First-principles data

According to r²SCAN, Ba$_2$LuCmO$_6$ in Fm-3m has a total magnetization of 5 μB per formula unit, a magnetisation μ$_{0M}$ of 0.36 T and a spin polarization ratio at the Fermi level of 100 %.

At the r²SCAN+rVV10 level, CmSb$_3$S$_6$ in P2$_1$/m shows a total magnetization of 0.00 μB per formula unit.

At the r²SCAN+U level, La$_3$Fe$_2$Cr$_2$CmO$_{12}$ in Pmm2 shows a total magnetization of 0.00 μB per formula unit.

According to r²SCAN+rVV10, CmPdBi in F-43m has a total magnetization of 0.00 μB per formula unit.

At the r²SCAN+U level, PuCm$_6$O$_{12}$ in R-3 shows a total magnetization of 44 μB per formula unit, a magnetisation μ$_{0M}$ of 1.78 T and a spin polarization ratio at the Fermi level of 100 %.

At the r²SCAN level, Cm3NbO7 in Cmcm shows a total magnetization of 0.00 μB per formula unit.

According to r²SCAN, Ba$_2$CmReO$_6$ in Fm-3m has a total magnetization of 5 μB per formula unit, a magnetisation μ$_{0M}$ of 0.38 T and a spin polarization ratio at the Fermi level of -100 %.

At the r²SCAN level, MnCm$_6$Si$_2$S$_{14}$ in P3 shows a total magnetization of 0.00 μB per formula unit.

According to r²SCAN, Cm(OH)$_2$Br in P2$_1$/m has a total magnetization of 0.00 μB per formula unit.

At the r²SCAN level, Ba2CmTiO6 in Fm-3m shows a total magnetization of 6 μB per formula unit, a magnetisation μ$_{0M}$ of 0.47 T and a spin polarization ratio at the Fermi level of 100 %.

According to r²SCAN+U, MnCmTeO$_6$ in C2/c has a total magnetization of 0.00 μB per formula unit.

At the r²SCAN level, CmB$_3$O$_6$ in C2/c shows a total magnetization of 0.00 μB per formula unit.

At the r²SCAN level, CsCmO3 in Pm-3m shows a total magnetization of 5 μB per formula unit, a magnetisation μ$_{0M}$ of 0.69 T and a spin polarization ratio at the Fermi level of 100 %.

At the r²SCAN+rVV10 level, Tl$_3$CmS$_3$ in P2$_1$/m shows a total magnetization of 0.00 μB per formula unit.

According to r²SCAN, LaCuCmO$_4$ in I4mm has a total magnetization of 0.00 μB per formula unit.

According to r²SCAN+U, BaCuFeCmO$_5$ in P4mm has a total magnetization of 0.00 μB per formula unit.